formula; system; theory; remark; result
4H-SiC with SiO2 films on its polar faces (model 2); mean line of the regular Si atoms inside the 4H-SiC in a stack; HSE06 ΔSCF; one small model of the interface; Si 2p core-electron binding energy (CEBE) from the 4H-SiC VBM, with one-line calibration to experiment 99.23 eV
atomistic model 3 of SiO2 on the (001) surface of silicon; mean line of the regular Si atoms inside the amorphous SiO2 in a stack; r²SCAN ΔSCF on HSE06 geometries; "one small model of the interface; includes this model's interface dipole"; Si 2p BE (vs. Si VBM, calibrated to one measured line) 103.57 eV
HfO2-on-SiO2 dielectric stack on the (110) surface of silicon; mean line of the regular Si atoms inside the amorphous SiO2 on the channel's lower face in a stack; PBEsol ΔSCF on HSE06 geometries; "one small model of the interface; includes this model's interface dipole"; Si 2p BE (vs. Si VBM, calibrated to one measured line) 102.62 eV
nitrided SiO2 on Si0.75Ge0.25(110) strained to Si; mean line of the regular Si atoms inside the Si0.75Ge0.25 in a stack; r²SCAN ΔSCF on HSE06 geometries; one small model of the interface; Si 2p core-level binding energy with respect to the valence band maximum of Si0.75Ge0.25, calibrated against one experimental line 99.50 eV